Calculated properties

crystal & space group & system & theory & result & experiment \\
\hline
layered antiperovskite Li$_7$O$_2$Br$_3$ & - & - & an optimally tuned hybrid (PBE-based, with a spin-orbit correction) & offset of the lowest direct gap above the band gap, calculated with the optimally tuned hybrid 0.19 eV & - \\
VMo2C2 & P-3m1 & no spin & r2SCAN & D$_{calc}$ 8.07 g cm⁻³; cohesive energy 6.53 eV per atom; DOS at E$_F$ 0.478 per eV per atom & - \\
Sn$_2$CuSb$_3$ & P$\bar{3}$m1 & - & r2SCAN+rVV10 & D$_{calc}$ 7.29 g cm⁻³; energy above the convex hull of competing phases 92 meV atom⁻¹; cohesive energy 3.16 eV per atom; DOS at E$_F$ 0.49 per eV per atom & - \\
ZnSr$_2$Si$_3$ & Fmmm & - & r2SCAN & net magnetic moment μ 0.00 μ_B/atom & - \\
Sc$_3$SiN & P4/mbm & - & r2SCAN & net magnetic moment μ 0.15 μ_B/atom & - \\
Sb$_2$AsSe$_2$ & C2/m & - & HSE06 & computed VBM–CBM gap 0.32 eV & - \\
VS2Cl2 & P-1 & - & r2SCAN+D4 & maximum on-site magnetic moment 1.11 Bohr magnetons; μ$_{0M}$ 0.00 T; lowest energy among non-FM spin configurations, referenced to FM -38 meV per magnetic atom & - \\
In$_2$GeSe$_4$ & I222 & - & HSE06 & computed min. direct gap 1.90 eV; computed energy gap including spin-orbit interaction 1.50 eV & - \\
AuNiHf & Pnma & - & r2SCAN & D$_{calc}$ 14.81 g cm⁻³; energy above the convex hull of competing phases 85 meV atom⁻¹; cohesive energy 5.30 eV per atom; DOS at E$_F$ 0.49 per eV per atom & - \\
MgPSe$_2$S(001) surface & C2/m & - & r2SCAN+rVV10 & E$_{vac}$ − E$_{VBM}$ 6.38 eV & - \\
Nb$_5$N$_6$ & P6$_3$/mcm & - & r2SCAN & D$_{calc}$ 7.45 g cm⁻³; cohesive energy 6.82 eV per atom; DOS at E$_F$ 0.409 per eV per atom & - \\
PtNbGe & Pnma & neutral Nb vacancy & PBEsol & change in net spin moment caused by a single vacancy 0.00 Bohr magnetons & - \\
VPtO$_4$(310) surface & I4$_1$md & - & r2SCAN+U+rVV10 & E$_{surf}$ 1.45 J m⁻² & - \\
Cs$_3$O$_4$ & Fdd2 & - & r2SCAN+rVV10 & heat of formation -1.14 eV per atom & - \\
IrNi$_3$Sc$_2$Si$_4$ & P4mm & - & r2SCAN & D$_{calc}$ 6.66 g cm⁻³; energy above the convex hull of competing phases 52 meV atom⁻¹; cohesive energy 5.61 eV per atom; DOS at E$_F$ 0.57 per eV per atom & - \\
In$_3$Pd$_{12}$Ta & I4/mmm & - & r2SCAN & D$_{calc}$ 11.84 g cm⁻³; energy above the convex hull of competing phases 40 meV atom⁻¹; cohesive energy 4.51 eV per atom; DOS at E$_F$ 0.32 per eV per atom & - \\
InAg$_2$Cs(001) surface & Pmmn & - & r2SCAN & WF 1.50 eV & - \\
Zr5Ge2Sb2 & Cmce & (100) surface & the study of adsorption in HSE06+D4 (starting from r2SCAN's structures) & ΔE$_{ads}$ of H (HSE06-D4) -0.86 eV; E$_{ads}$ of OH (HSE06+D4) -1.85 eV; HSE06-D4 adsorption energy of H relative to that of OH 0.99 eV & - \\
PbGeS$_3$ & P2$_1$/c & - & DD-RSH-CAM with spin-orbit coupling & computed excess of the smallest direct bandgap over the fundamental bandgap at the DD-RSH-CAM level 0.08 eV & - \\
Ga$_2$Ag$_6$Ca & P4/mmm & - & r2SCAN & D$_{calc}$ 8.03 g cm⁻³; energy above the convex hull of competing phases 35 meV atom⁻¹; cohesive energy 2.94 eV per atom; DOS at E$_F$ 0.33 per eV per atom & - \\
CuMg2InSe4 & I-42m & - & HSE06 & computed min. direct gap 1.91 eV; D$_{calc}$ 4.39 g cm⁻³; energy above the convex hull of competing phases 14 meV atom⁻¹ & - \\
Fe4Rh3 & C2/m & (311) surface & r2SCAN & E$_{surf}$ 2.19 J m⁻² & - \\
wurtzite zinc oxide & - & temperature: 300, carriers: electrons, doping: 19 & AMSET in r2SCAN & μ$_e$ (AMSET, 300 K) 368 cm² V⁻¹ s⁻¹; S (AMSET, n$_e$ = 10¹⁹ cm⁻³, T = 300 K) -104 uV/K; AMSET-calculated power factor (PF) at room temperature, maximised over electron concentration 3.7 μW/(cm K²) & electron mobility = 200 cm²/(V s) (adamantine, 300 K, Hall mobility) \\
RhLaC$_2$ & P4$_1$ & - & r2SCAN & D$_{calc}$ 7.27 g cm⁻³; energy above the convex hull of competing phases -39 meV atom⁻¹; cohesive energy 6.60 eV per atom; DOS at E$_F$ 0.06 per eV per atom & - \\